Computed values

Crystal; System; Method; Remark; Result
non-crystalline ZrO2 layer over a non-crystalline Al2O3 underlayer; "interstitial H (charge -1; 0.1 Å into the amorphous Al2O3 from the interface; nearest its centre are H at 0.0 Å, Zr at 2.0 Å and Zr at 2.0 Å) in a stack"; PBEsol on HSE06 geometries; "atoms' shifts narrowly missed their lab check; one small model of the interface"; "initial-state Al 2p binding-energy shift caused by the defect (mean over 2 atoms 3.2 Å from the defect's centre) -0.10 eV; initial-state O 1s binding-energy shift caused by the defect (one atom 3.3 Å from the defect's centre) -0.16 eV; initial-state Zr 3d binding-energy shift caused by the defect (one atom 3.3 Å from the defect's centre) -0.23 eV"
Al2O3 on GaN(0001); "interstitial H (charge -1; 5.0 Å into the amorphous Al2O3 from the interface at the N face (000-1) of GaN; nearest its centre are H at 0.0 Å, Al at 1.8 Å and Al at 2.0 Å) in a stack"; PBEsol on HSE06 geometries; "atoms' shifts narrowly missed their lab check; one small model of the interface; the glass has partly ordered"; "initial-state Al 2p binding-energy shift caused by the defect (one atom 1.8 Å from the defect's centre) -0.59 eV; initial-state Al 2p binding-energy shift caused by the defect (one atom 2.0 Å from the defect's centre) -0.24 eV; initial-state O 1s binding-energy shift caused by the defect (one atom 2.3 Å from the defect's centre) -0.55 eV; initial-state O 1s binding-energy shift caused by the defect (one atom 2.4 Å from the defect's centre, the 3rd highest in value of 3 sorts there) -0.67 eV; initial-state O 1s binding-energy shift caused by the defect (one atom 2.4 Å from the defect's centre, the 2nd highest in value of 3 sorts there) -0.43 eV; initial-state O 1s binding-energy shift caused by the defect (one atom 2.4 Å from the defect's centre, the highest in value of 3 sorts there) -0.35 eV"
amorphous Al2O3 on amorphous SiO2; "interstitial H (charge -1; 2.2 Å into the amorphous Al2O3 from the interface; nearest its centre are H at 0.0 Å, Al at 1.7 Å and Al at 1.9 Å) in a stack"; PBEsol on HSE06 geometries; "atoms' shifts narrowly missed their lab check; one small model of the interface; includes a wider rearrangement of the stack"; "initial-state Al 2p binding-energy shift caused by the defect (one atom 1.7 Å from the defect's centre) -0.54 eV; initial-state Al 2p binding-energy shift caused by the defect (one atom 1.9 Å from the defect's centre) 0.02 eV; initial-state O 1s binding-energy shift caused by the defect (one atom 2.3 Å from the defect's centre) 0.34 eV; initial-state O 1s binding-energy shift caused by the defect (one atom 2.4 Å from the defect's centre) -0.82 eV; initial-state O 1s binding-energy shift caused by the defect (one atom 2.5 Å from the defect's centre, the 3rd highest in value of 3 sorts there) -0.72 eV; initial-state O 1s binding-energy shift caused by the defect (one atom 2.5 Å from the defect's centre, the 2nd highest in value of 3 sorts there) -0.56 eV"
Al2O3 on Al0.25Ga0.75N(0001); "O vacancy (charge +2; 3.9 Å into the amorphous Al2O3 from the interface at the N face (000-1) of Al0.25Ga0.75N; nearest its centre are O at 1.1 Å, Al at 1.9 Å and O at 2.0 Å) in a stack"; PBEsol on HSE06 geometries; "atoms' shifts narrowly missed their lab check; one small model of the interface; the glass has partly ordered; includes a wider rearrangement of the stack; atoms move off their sites"; "initial-state Al 2p binding-energy shift caused by the defect (one atom 3.1 Å from the defect's centre) 0.13 eV; initial-state O 1s binding-energy shift caused by the defect (one atom 3.2 Å from the defect's centre, the lower in value of 2 sorts there) 0.34 eV; initial-state O 1s binding-energy shift caused by the defect (one atom 3.2 Å from the defect's centre, the higher in value of 2 sorts there) 2.14 eV; initial-state O 1s binding-energy shift caused by the defect (one atom 3.4 Å from the defect's centre) 0.83 eV; initial-state O 1s binding-energy shift caused by the defect (one atom 3.5 Å from the defect's centre) 0.49 eV"
amorphous Al2O3 on amorphous InGaZn4O7; "O vacancy (charge 0; 5.1 Å into the amorphous Al2O3 from the interface; nearest its centre are Al at 1.4 Å, Al at 1.7 Å and Al at 1.7 Å) in a stack"; PBEsol on HSE06 geometries; "atoms' shifts narrowly missed their lab check; one small model of the interface"; "initial-state Al 2p binding-energy shift caused by the defect (one atom 3.4 Å from the defect's centre) 0.22 eV; initial-state O 1s binding-energy shift caused by the defect (one atom 3.6 Å from the defect's centre) 0.09 eV; initial-state Al 2p binding-energy shift caused by the defect (one atom 3.6 Å from the defect's centre) 0.07 eV; initial-state O 1s binding-energy shift caused by the defect (mean over 2 atoms 3.7 Å from the defect's centre) 0.08 eV"
Al0.25Ga0.75N/GaN(0001) with the Al0.25Ga0.75N coherently strained to the substrate; "interstitial H (charge -1; 4.8 Å into the Al0.25Ga0.75N from the interface at the Ga face (0001) of GaN; nearest its centre are H at 0.0 Å, Al at 1.8 Å and Ga at 1.8 Å) in a stack"; PBEsol on HSE06 geometries; "atoms' shifts narrowly missed their lab check; one small model of the interface; the alloy is an ordered stand-in"; "initial-state Al 2p binding-energy shift caused by the defect (one atom 1.8 Å from the defect's centre) -0.52 eV; initial-state Ga 2p binding-energy shift caused by the defect (mean over 2 atoms 1.8 Å from the defect's centre) -0.69 eV; initial-state N 1s binding-energy shift caused by the defect (mean over 2 atoms 2.3 Å from the defect's centre, the lower in value of 2 sorts there) -0.69 eV; initial-state N 1s binding-energy shift caused by the defect (mean over 3 atoms 2.3 Å from the defect's centre, the higher in value of 2 sorts there) -0.47 eV; initial-state N 1s binding-energy shift caused by the defect (one atom 2.4 Å from the defect's centre) -0.70 eV; initial-state Ga 2p binding-energy shift caused by the defect (mean over 2 atoms 2.6 Å from the defect's centre) -0.33 eV"
Si3N4 on the polar faces of Al0.25Ga0.75N; "Si dangling bond (backed by three N) (charge -1; 1.0 Å into the amorphous Si3N4 from the interface at the N face (000-1) of Al0.25Ga0.75N; nearest its centre are Si at 0.0 Å, N at 1.9 Å and N at 1.9 Å) in a stack"; PBEsol on HSE06 geometries; "atoms' shifts narrowly missed their lab check; one small model of the interface"; "initial-state Al 2p binding-energy shift caused by the defect (one atom 2.9 Å from the defect's centre) -0.48 eV; initial-state Si 2p binding-energy shift caused by the defect (one atom 3.0 Å from the defect's centre) -0.64 eV; initial-state Ga 2p binding-energy shift caused by the defect (one atom 3.1 Å from the defect's centre) -0.43 eV; initial-state Ga 2p binding-energy shift caused by the defect (one atom 3.2 Å from the defect's centre) -0.49 eV; initial-state Si 2p binding-energy shift caused by the defect (one atom 3.4 Å from the defect's centre, the lower in value of 2 sorts there) -0.57 eV; initial-state Si 2p binding-energy shift caused by the defect (one atom 3.4 Å from the defect's centre, the higher in value of 2 sorts there) -0.49 eV"
a-Al2O3/ML-MoS2; "O dangling bond (backed by one Al) with F in place of the O (charge 0; 0.8 Å into the amorphous Al2O3 from the interface; nearest its centre are F at 0.0 Å, Al at 1.7 Å and H at 2.5 Å) in a stack"; PBEsol on HSE06+D3(BJ) geometries; "atoms' shifts narrowly missed their lab check; one small model of the interface"; "initial-state Al 2p binding-energy shift caused by the defect (one atom 1.7 Å from the defect's centre) 0.09 eV; initial-state O 1s binding-energy shift caused by the defect (one atom 2.7 Å from the defect's centre) -0.02 eV; initial-state O 1s binding-energy shift caused by the defect (one atom 2.8 Å from the defect's centre) 0.02 eV; initial-state O 1s binding-energy shift caused by the defect (one atom 2.9 Å from the defect's centre, the lower in value of 2 sorts there) -0.06 eV; initial-state O 1s binding-energy shift caused by the defect (one atom 2.9 Å from the defect's centre, the higher in value of 2 sorts there) 0.02 eV; initial-state S 2p binding-energy shift caused by the defect (one atom 3.0 Å from the defect's centre) -0.11 eV"
amorphous Al2O3 on cubic bixbyite In2O3(001); "O vacancy (charge +2; 1.2 Å into the amorphous Al2O3 from the interface; nearest its centre are O at 1.6 Å, Al at 2.1 Å and In at 2.5 Å) in a stack"; PBEsol on HSE06 geometries; "atoms' shifts narrowly missed their lab check; one small model of the interface"; "initial-state Al 2p binding-energy shift caused by the defect (one atom 3.0 Å from the defect's centre) 0.47 eV; initial-state O 1s binding-energy shift caused by the defect (one atom 3.0 Å from the defect's centre) 0.61 eV; initial-state O 1s binding-energy shift caused by the defect (one atom 3.2 Å from the defect's centre, the lower in value of 2 sorts there) 0.57 eV; initial-state O 1s binding-energy shift caused by the defect (one atom 3.2 Å from the defect's centre, the higher in value of 2 sorts there) 0.74 eV; initial-state Al 2p binding-energy shift caused by the defect (one atom 3.3 Å from the defect's centre) 0.61 eV; initial-state O 1s binding-energy shift caused by the defect (one atom 3.3 Å from the defect's centre, the lower in value of 2 sorts there) 0.31 eV"
m-phase HfO2(001) contacted on both sides by Ti3AlC(001); "interstitial H (4.1 Å into the electrode from the electrode's outer plane; nearest its centre are H at 0.0 Å, Al at 1.9 Å and Ti at 2.0 Å) in a stack"; PBEsol on r2SCAN geometries; "atoms' shifts narrowly missed their lab check; one small model of the interface; the stack's own moments are left out"; "initial-state Al 2p binding-energy shift caused by the defect (one atom 1.9 Å from the defect's centre) 0.31 eV; initial-state Ti 2p binding-energy shift caused by the defect (mean over 2 atoms 2.0 Å from the defect's centre) -0.01 eV; initial-state Ti 2p binding-energy shift caused by the defect (one atom 2.1 Å from the defect's centre) -0.03 eV; initial-state Ti 2p binding-energy shift caused by the defect (one atom 2.2 Å from the defect's centre) -0.03 eV; initial-state Al 2p binding-energy shift caused by the defect (one atom 2.3 Å from the defect's centre) 0.19 eV; initial-state C 1s binding-energy shift caused by the defect (mean over 4 atoms 2.9 Å from the defect's centre) 0.03 eV"
Al2O3 film on the As-terminated In0.5Ga0.5As(001) substrate; "As dangling bond (backed by one As, one Ga and one In) (charge -1; 1.0 Å into the In0.5Ga0.5As from the interface; nearest its centre are As at 0.0 Å, Ga at 2.5 Å and As at 2.5 Å) in a stack"; PBEsol on HSE06 geometries; "atoms' shifts narrowly missed their lab check; one small model of the interface; the alloy is an ordered stand-in"; "initial-state Al 2p binding-energy shift caused by the defect (one atom 3.5 Å from the defect's centre) -0.21 eV; initial-state Al 2p binding-energy shift caused by the defect (one atom 3.6 Å from the defect's centre) -0.02 eV; initial-state As 3d binding-energy shift caused by the defect (one atom 3.8 Å from the defect's centre) -0.25 eV; initial-state O 1s binding-energy shift caused by the defect (one atom 3.9 Å from the defect's centre) -0.29 eV; initial-state O 1s binding-energy shift caused by the defect (one atom 4.0 Å from the defect's centre) -0.20 eV; initial-state Al 2p binding-energy shift caused by the defect (mean over 2 atoms 4.1 Å from the defect's centre) -0.22 eV"
amorphous Al2O3 on amorphous In3GaZn2O8; "O vacancy (charge +2; 4.2 Å into the amorphous Al2O3 from the interface; nearest its centre are O at 1.9 Å, Al at 2.1 Å and Al at 2.3 Å) in a stack"; PBEsol on HSE06 geometries; "atoms' shifts narrowly missed their lab check; one small model of the interface; includes a wider rearrangement of the stack"; "initial-state Al 2p binding-energy shift caused by the defect (one atom 3.1 Å from the defect's centre) 0.29 eV; initial-state Al 2p binding-energy shift caused by the defect (one atom 3.2 Å from the defect's centre, the lower in value of 2 sorts there) -0.11 eV; initial-state Al 2p binding-energy shift caused by the defect (one atom 3.2 Å from the defect's centre, the higher in value of 2 sorts there) 0.12 eV; initial-state O 1s binding-energy shift caused by the defect (one atom 3.4 Å from the defect's centre, the lower in value of 2 sorts there) -0.43 eV; initial-state O 1s binding-energy shift caused by the defect (one atom 3.4 Å from the defect's centre, the higher in value of 2 sorts there) 0.30 eV"